First-principles data

## amorphous Al2O3 on an amorphous InGaZnO4 substrate, Zn atom (bonded to 4 O at 1.91 to 2.21 Å; 3.9 Å from the defect's centre; 1.8 Å into the amorphous InGaZnO4 from the interface) at an O vacancy with added 2 H (charge +4; 1.8 Å into the amorphous InGaZnO4 from the interface) in a stack
PBEsol ΔSCF on HSE06 geometries results
remark: atoms' shifts narrowly missed their lab check; one small model of the interface; includes a wider rearrangement of the stack; atoms move off their sites; the passivant doesn't stay bonded at the defect; the defect has rebonded away from its first site
defect-induced shift in the Zn 2p binding energy of the same atom: 0.76 eV
initial-state term of ΔE_B(Zn 2p) relative to the same atom in the defect-free model: 0.77 eV
screening part of the defect-induced Zn 2p core-level shift (same atom, with vs. without the defect): -0.01 eV

## zinc blende indium monophosphide (F-43m), substitutional Ru impurity at the In site, charge +1, no free-carrier scattering, 1e20 defects/cm³
PBEsol (partly with r²SCAN force constants) + T-matrix and Boltzmann transport results
remark: the same calculation in r2SCAN missed its lab check on dopants that give free carriers; from a small supercell, whose images affect the defect strongly
lattice thermal conductivity κ_L at 300 K in the mass-only approximation for defect scattering: 48.5 W/(m·K)

## gas-phase dissociative electron attachment e⁻ + MnCpF → MnF + Cp⁻
PBE0-D3(BJ)//ωB97X-D3(BJ) results
remark: not checked against measurements
reaction threshold energy from thermochemistry at 0 K: 1.45 eV

## fragmentation of adsorbed Al(CH3)Cl into AlCl and CH3 adspecies on Al-terminated Al3Ti(110)
harmonic transition-state theory on optB88-vdW//rev-vdW-DF2 results
remark: the same calculation in rev-vdW-DF2 missed its lab check on barriers
log10(k_1/s⁻¹), forward step, T = 200 °C: 7.5
log10(k_1/s⁻¹), forward step, T = 300 °C: 8.4
log10(k_1/s⁻¹), forward step, T = 400 °C: 8.9
log10 of the reverse rate coefficient in s⁻¹ per surface site at 300 °C, for unit coverages of the reacting species: 11.9